WTaCuAl5 [P4/mmm], Ag substituting for Cu, 1 in 4 by PBE → lattice constant a 3.819 Å, lattice constant c 8.478 Å, mean distance from the doped site to its 12 nearest neighbours 2.820 Å, change in volume per atom 1.289 %
MgTiAgTl(110) surface [F-43m, cubic], film thickness 12.0 Å by PET-OMat-S (machine-learned potential) → surface energy 0.74 J/m2
B2AsSb(11-20) surface [R3m, rhombohedral], film thickness 7.0 Å by PBE+D4 → electron affinity 4.47 eV
SiGe5C6 [P31m, trigonal] by PET-OMat-S (machine-learned potential) → formation energy 0.27 eV/atom
TiCr3Al2C2 [P3m1], Nb substituting for Cr (site 3 of 3), 16.7% Nb by PBE → density of states within about 0.4 eV of the Fermi level 0.674 states/eV per atom
TiCd(100) surface [P4/nmm, tetragonal], film thickness 10.0 Å by PBE → density of states within about 0.2 eV of the Fermi level 1.020 states/eV per atom
HfSnGe2O8 [P-1] by LDA → volume 10.6 Å³/atom
NbWS2Se2 [Cm], Sb substituting for S (next to 2 Nb and 1 W), 1 in 12 by PET-OMat-S (machine-learned potential) (remark: doubtful: it includes the strain energy of another functional's geometry) → substitution energy 2.45 eV